[r2SCAN] interstitial C at the asymmetric 48.9° grain boundary (1 -4 0)/(-10 -2 7) (Σ51) in bcc Mo, site ranked 37 of 123 from the most stable by a learned potential, 0.81 solute atoms per nm² (remark: the solute changed the boundary's structure): nearest-neighbor C-Mo distance (shortest) = 2.08 Å, C solute Bader net charge = -1.54 e, V_Vor of solute C = 10.2 Å³